Task: estimate the DFT-HSE06 result for a (1 1 0) slab of AlCuS₄Zn₂ (space group #121) (Zn₂S₂-terminated, with CuAlS₂ beneath, from the bulk band edges).
Answer: E_vac − E_VBM 6.43 eV

Task: estimate the DFT-HSE06 result for the (10-14) surface of GaRhO3 (space group R-3) (ending in O over 2 O, from the bulk band edges).
Answer: E_vac − E_VBM 7.55 eV

Q: What does DFT-r2SCAN give for a (0 1 0) slab of iridium(IV) fluoride (IrF₄) (space group #43) (terminated by half a plane of F, with half a plane of F and Ir beneath, from the bulk band edges)?
A: The E_vac − E_VBM is 8.21 eV.

Q: What does DFT-HSE06 give for a (1 0 0) slab of Ag₃S₄Sb (space group #31) (AgS-terminated, with AgSbS₂ beneath, from the bulk band edges)?
A: The E_vac − E_VBM is 6.23 eV.

Q: What does DFT-r2SCAN give for a (1 0 0) slab of vlodavetsite (Ca₂Al(SO₄)₂ClF₂·4H₂O) (O-terminated, with O₂H₂ beneath, from the bulk band edges)?
A: The E_vac − E_VBM is 7.91 eV.

Q: What does DFT-HSE06 give for a (0 1 0) slab of Au₂BaGeS₄ (space group #20) (Ba-terminated, with 2 S beneath, from the bulk band edges)?
A: The E_vac − E_VBM is 3.61 eV.

Q: What does DFT-r2SCAN give for a (0 0 1) slab of calcium monoaluminate-II (terminated by 2 O, with O beneath, from the bulk band edges)?
A: The E_vac − E_VBM is 7.62 eV.

Q: What does r²SCAN+rVV10 give for a (1 0 0) slab of Bi₂Cl₇Tl (space group #2) (Cl-terminated, with Tl (out of TlCl) and Cl beneath, from the bulk band edges)?
A: The E_vac − E_VBM is 7.43 eV.

Task: estimate the DFT-r2SCAN result for a (1 1 0) slab of AsO₆Y₃ (space group #36) (O-terminated, with As beneath, from the bulk band edges).
Answer: E_vac − E_VBM 4.63 eV

Task: estimate the DFT-HSE06 result for the (110) surface of Ag2Al2TeS3 (space group C2) (ending in Ag over S, from the bulk band edges).
Answer: E_vac − E_VBM 6.43 eV

Q: What does r²SCAN+rVV10 give for a (1 0 1) slab of Se₃Sn₂Sr (space group #71) (SnSe-terminated, with SrSe beneath, from the bulk band edges)?
A: The E_vac − E_VBM is 4.12 eV.

Q: What does DFT-HSE06 give for a (101̄0) slab of NbO₆SrV (space group #143) (terminated by half a plane of SrO₂, with Nb beneath, from the bulk band edges)?
A: The E_vac − E_VBM is 7.99 eV.

Q: What does DFT-HSE06 give for a (1 0 0) slab of tin(II) tetraborate (SnB₄O₇) (space group #31) (SnO-terminated, with B beneath, from the bulk band edges)?
A: The E_vac − E_VBM is 5.61 eV.

Task: estimate the DFT-r2SCAN result for a (1 0 0) slab of CuLaMgSe₃ (space group #11) (Se-terminated, with Mg beneath, from the bulk band edges).
Answer: E_vac − E_VBM 5.44 eV

Q: What does DFT-r2SCAN give for a (101̄1) slab of HKNO₂P (space group #148) (O-terminated, with KO beneath, from the bulk band edges)?
A: The E_vac − E_VBM is 6.82 eV.

Q: What does DFT-HSE06 give for a (3 3 1) slab of antifluorite dipotassium hexachloroplatinate (terminated by 2 Cl (out of KCl₃), with KCl (out of KCl₃) and Pt beneath, from the bulk band edges)?
A: The E_vac − E_VBM is 8.11 eV.

Task: estimate the DFT-HSE06 result for a (2 0 1̄) slab of Al₄O₈Si (space group #12) (O-terminated, with Al beneath, from the bulk band edges).
Answer: E_vac − E_VBM 10.36 eV

Q: What does DFT-HSE06 give for the (110) surface of AgAlTeS (space group I212121) (ending in AgAlTe2 over S, from the bulk band edges)?
A: The E_vac − E_VBM is 5.98 eV.

Q: What does DFT-HSE06 give for a (0 1 1) slab of IrLa₂LiO₆ (space group #14) (terminated by half a plane of Li, with O beneath, from the bulk band edges)?
A: The E_vac − E_VBM is 4.71 eV.

Task: estimate the DFT-r2SCAN result for a (1 1 2̄) slab of GaLaO₅Ti (space group #15) (O-terminated, with O and O beneath, from the bulk band edges).
Answer: E_vac − E_VBM 6.54 eV

Task: estimate the r²SCAN+rVV10 result for a (3 0 1̄) slab of Se₄SnY₂ (space group #12) (terminated by 2 Se, with Y beneath, from the bulk band edges).
Answer: E_vac − E_VBM 4.77 eV

Q: What does r²SCAN+U+rVV10 give for a (1 0 3) slab of Ca₃Cl₂Fe₂O₅ (space group #139) (terminated by half a plane of Ca, with Cl beneath, from the bulk band edges)?
A: The E_vac − E_VBM is 5.39 eV.

Task: estimate the r²SCAN+rVV10 result for a (0 1 0) slab of RbB₅O₆(OH)₄·2H₂O (space group #41) (H-terminated, with H beneath, from the bulk band edges).
Answer: E_vac − E_VBM 6.95 eV

Q: What does DFT-HSE06 give for a (1 0 0) slab of hafnium zirconate (HfZrO₄) (space group #14) (O-terminated, with Hf beneath, from the bulk band edges)?
A: The E_vac − E_VBM is 7.63 eV.

Task: estimate the DFT-HSE06 result for the (310) surface of Y2VO4(PO4) (space group I-4m2) (ending in O over O, YVO (out of YVO2) and O, from the bulk band edges).
Answer: E_vac − E_VBM 8.80 eV

Task: estimate the DFT-HSE06 result for a (0 0 1) slab of Ca₂GaO₆Ru (space group #14) (terminated by 2 O, with GaRu beneath, from the bulk band edges).
Answer: E_vac − E_VBM 7.07 eV

Q: What does DFT-r2SCAN give for a (1 0 1) slab of chalcopyrite magnesium germanium diphosphide (terminated by half a plane of P, with Mg beneath, from the bulk band edges)?
A: The E_vac − E_VBM is 4.87 eV.

Q: What does DFT-r2SCAN give for a (1 0 1̄) slab of barium metasilicate (BaSiO₃) (space group #15) (O-terminated, with Ba beneath, from the bulk band edges)?
A: The E_vac − E_VBM is 6.62 eV.

Q: What does DFT-HSE06 give for the (110) surface of Cu2CdGeTeSe3 (space group Cm) (ending in half a plane of Te over Cd, from the bulk band edges)?
A: The E_vac − E_VBM is 4.98 eV.

Experiment gives CsI (Pm-3m) an ionisation energy of 6.4 eV (photoemission threshold).
Task: estimate the r²SCAN+rVV10 result for the (100) surface of CsCl-type CsI (space group Pm-3m) (ending in half a plane of I over Cs, from the bulk band edges).
Answer: E_vac − E_VBM 7.06 eV

Task: estimate the r²SCAN+rVV10 result for a (0001) slab of MoSe₄W (space group #164) (Se-terminated, with W, Se, Se and Mo beneath, from the bulk band edges).
Answer: E_vac − E_VBM 5.08 eV

Task: estimate the r²SCAN+rVV10 result for a (1 0 1) slab of CdHg₃S₄ (space group #121) (terminated by half a plane of Hg, with S, Hg, S and Cd beneath, from the bulk band edges).
Answer: E_vac − E_VBM 6.24 eV